DFT results

Q: What does DFT-PBEsol give for Hg₂CuBS₄ (I4̄, tetragonal) (remark: doubtful: the gap is so narrow that the bands may be inverted)?
A: The electron effective mass m* is 0.07 m0.

Q: What does SevenNet-0 (machine-learned potential) give for K₂ScInO₄ (potassium scandium indium oxide) (P6̄m2, hexagonal) (periodic 2/2 multilayer)?
A: The Voigt–Reuss–Hill shear modulus is 47.10 GPa, the polycrystalline Young's modulus (Hill) is 120.6 GPa, the Poisson's ratio νH in the Hill approximation is 0.280, the speed of sound (longitudinal, polycrystalline) is 5.989 km s⁻¹, the aggregate shear-wave velocity VS is 3.309 km s⁻¹ and the θD from the mean sound velocity is 449.4 K.

Q: What does WC give for Mg₂GeSiN₄ (I4̄, tetragonal) (remark: doubtful: it includes the strain energy of another functional's geometry)?
A: The ΔHf is -1.11 eV per atom.

Q: What does DFT (LDA) give for intermetallic NbCd₃ (Pm3̄m, cubic)?
A: The calculated E_gap is 0.00 eV.

Task: estimate the DFT-PBEsol result for Nb₄P₂BN (P3̄m1, trigonal) (periodic 1/1 multilayer).
Answer: D_calc 7.075 g/cm3, average nearest-neighbor distance 2.305 Å, a 3.291 Å, lattice constant c 11.47 Å, mean N–neighbor distance (6 nearest neighbors) 2.192 Å and mean B–neighbor distance (6 nearest neighbors) 2.263 Å

Q: What does r2SCAN+SOC give for BaPtGaGe2 (I4mm)?
A: The density of states N(E) averaged over approximately EF ± 0.4 eV is 0.329 states/eV per atom.

Task: estimate the DFT (LDA) result for KBaSb (potassium barium antimonide) (P6₃/mmc, hexagonal).
Answer: calculated E_gap 0.23 eV

Task: estimate the mBEEF result for Cs₂BaSrSb₂ (cesium barium strontium antimonide) (Pccm, orthorhombic) (periodic 1/1 multilayer) (remark: doubtful: it includes the strain energy of another functional's geometry).
Answer: ΔHf -0.91 eV per atom